DFT results

Within r2SCAN meta-GGA, Pd migration by the vacancy mechanism in TaN (P-62m) (on Ta's site, paired with a vacancy of Ta) (remark: not checked against measurements; activation energies built on it missed their lab check) is found to have a migration barrier (along [001]) of 3.75 eV, a upper bound on the migration barrier (in all three dimensions) of 5.27 eV and a top of the highest hop in which the guest moves (above the lowest guest-vacancy pair) of 3.75 eV.
Within PBEsol on r2SCAN geometries, Na diffusing by the vacancy mechanism in Ti2AlC (P6_3/mmc, No. 194) (occupying the Al lattice site, associated with a missing Al atom) (remark: not checked against measurements; a structure wasn't relaxed in its final electronic state; activation energies built on it missed their lab check) is found to have a migration barrier (within the (001) plane) of 0.83 eV and a top of the highest hop in which the guest moves (above the lowest guest-vacancy pair) of 0.40 eV.
Pt migration by the interstitial mechanism in RhSi (Pnma) (axes b < a < c) was studied in PBEsol on r2SCAN geometries (remark: not checked against measurements), where its migration barrier (along [010]) equals 0.86 eV, its migration barrier (in all three dimensions) equals 2.25 eV, its solution energy at the highest saddle (against bulk Pt) equals 3.66 eV, its energy of the true interstitial above the lowest form, where it takes a host atom's site equals 0.33 eV and its migration barrier as a true interstitial, never resting on a host atom's site equals 1.50 eV.
Within PBEsol on r2SCAN geometries, interstitial Sb (Sb_i) diffusion in V2N (P-31m, No. 162) (remark: not checked against measurements) is found to have a migration barrier (within the (001) plane) of 2.51 eV, a upper bound on the migration barrier (in all three dimensions) of 3.29 eV and a solution energy at the highest saddle (against bulk Sb) of 9.64 eV.
Within optB86b-vdW on r2SCAN geometries, Os migration by the interstitial mechanism in TiN (Fm-3m) (remark: not checked against measurements) is found to have a migration barrier (in all three dimensions) of 0.89 eV and a solution energy at the highest saddle (against bulk Os) of 11.72 eV.
Within r2SCAN meta-GGA, diffusion of the interstitial N in bulk tetragonal MoSi2 (remark: this method missed its lab check) is found to have a migration barrier of 0.96 eV.
diffusion of the pair of substitutional S and a vacancy on Ni sites along the Σ7 (321)[-111] symmetric tilt grain boundary in CsCl-type NiAl was studied in DFT (PBEsol) (remark: not checked against measurements), where its migration barrier (along [-111]) equals 1.86 eV, its migration barrier (along [1-45]) equals 2.09 eV, its migration barrier in the easiest direction minus the bulk's equals -0.84 eV and its migration barrier in the easiest direction minus the bulk's, plus the segregation energy equals -2.31 eV.
Within r2SCAN meta-GGA, Ga diffusing by the vacancy mechanism in ScAl (Pm-3m, No. 221) (starting from an Ga_Sc–V_Sc pair, whose minimum-energy arrangement puts Ga on the Al sublattice) (remark: not checked against measurements; the whole cell distorts, so it may depend on the cell's size; an upper bound; activation energies built on it missed their lab check) is found to have a migration barrier (in all three dimensions) of 1.36 eV and a top of the highest hop in which the guest moves (above the lowest guest-vacancy pair) of 1.13 eV.